rhombohedral BaSiF6 (R-3m) | r2SCAN (remark: has imaginary modes) | maximum polar-mode LO frequency ωLO: 823 1/cm
TiPtSi (F-43m) | r²SCAN+SOC (remark: The undoped crystal's own electrons and holes change the coefficient by 10 μV/K or more up to 10¹⁹ per cm³ at 900 K, and the second set's often at heavier doping and lower temperature too. Those values hang on the gap, and on giving electrons and holes the same relaxation time. HSE06 gives these bands a gap of 1.55 eV) | undoped electrical conductivity over relaxation time at 600 K: 0.0012 ×10¹⁸ per Ω m s | undoped electrical conductivity over relaxation time at 900 K: 0.046 ×10¹⁸ per Ω m s
monoclinic CaBO2(OH) (P21/c) | r2SCAN | mean onsite force constant of the calcium atoms: 139 N/m | mean onsite force constant of the hydrogen atoms: 210 N/m | mean onsite force constant of the boron atoms: 640 N/m | mean onsite force constant of the oxygen atoms: 365 N/m
trigonal AlGeTe3 (P-31m) | r²SCAN+SOC (remark: The undoped crystal's own electrons and holes change the coefficient by 10 μV/K or more up to 10¹⁸ per cm³ at 900 K, and the second set's often at heavier doping and lower temperature too. Those values hang on the gap, and on giving electrons and holes the same relaxation time. r2SCAN usually makes a gap too narrow. HSE06 gives these bands a gap of 1.39 eV) | ni at 600 K: 1.1e+15 per cm³ | ni at 900 K: 1.3e+17 per cm³
perovskite LaWN3 | r2SCAN | maximum polar-mode LO frequency ωLO: 825 1/cm
Ag3Sc3ZrS8 (R-3m) | r2SCAN | electronic dielectric constant: 7.71 | ionic dielectric constant ε_ion: 20.5 | n: 2.78 | linear birefringence: 0.236 | normal-incidence reflectance below the band gap: 0.221 | electronic contribution to the polarizability: 51.0 Å³ per formula unit
triclinic Zn2B2O5 (P-1) | r2SCAN | Frohlich constant for electrons: 2.41 | Eb (electron polaron): 143 meV | electron polaron effective mass: 0.71 mₑ | average longitudinal optical (LO) phonon energy: 57 meV
monoclinic La3Si3Cl2 (C2/m) | r²SCAN+SOC (remark: The undoped crystal's own electrons and holes change the coefficient by 10 μV/K or more up to 10²¹ per cm³ at 300 K, up to 10²¹ at 600 K and up to 10²¹ at 900 K, and the second set's often at heavier doping and lower temperature too. Those values, of which some even have their sign reversed, hang on the overlap, and on giving electrons and holes the same relaxation time. r2SCAN can close a real gap. HSE06 gives these bands no gap) | intrinsic σ/τ along the most conductive axis at 300 K: 170 ×10¹⁸ per Ω m s | intrinsic σ/τ along the most conductive axis at 600 K: 160 ×10¹⁸ per Ω m s | intrinsic σ/τ along the most conductive axis at 900 K: 160 ×10¹⁸ per Ω m s | undoped electrical conductivity normalised by relaxation time τ (second principal axis, 300 K): 33 ×10¹⁸ per Ω m s | undoped electrical conductivity normalised by relaxation time τ (second principal axis, 600 K): 34 ×10¹⁸ per Ω m s | undoped electrical conductivity normalised by relaxation time τ (second principal axis, 900 K): 37 ×10¹⁸ per Ω m s
tetragonal AgAlSiSe4 (I-4), electrons as charge carriers | r²SCAN+SOC | S (600 K, doping 1e+18 cm⁻³): -471 uV/K | S (600 K, doping 1e+19 cm⁻³): -283 uV/K | S (600 K, doping 1e+20 cm⁻³): -150 uV/K | S (600 K, doping 1e+21 cm⁻³): -83 uV/K
cubic SrTiO3, electrons as charge carriers | r²SCAN+SOC | S (300 K, doping 1e+18 cm⁻³): -602 uV/K | S (300 K, doping 1e+19 cm⁻³): -405 uV/K | S (300 K, doping 1e+20 cm⁻³): -218 uV/K | S (300 K, doping 1e+21 cm⁻³): -80 uV/K
monoclinic YScO2(O2) (Cm) | r2SCAN (remark: signs depend on the cell's orientation) | EO coefficient r23: -0.79 pm/V | EO coefficient r13: -0.64 pm/V | EO coefficient r51: -0.50 pm/V | EO coefficient r31: -0.44 pm/V
cubic Fe9Co7 (Pm-3m) | PBEsol | plasma frequency of the majority-spin carriers: 5.3 eV | N(EF) for majority spin: 0.15 per eV per atom | λep for majority-spin carriers: 0.072 | transport e-ph coupling strength of majority-spin electrons: 0.067 | ħω_p (minority spin): 2.5 eV | minority-spin DOS at EF: 0.42 per eV per atom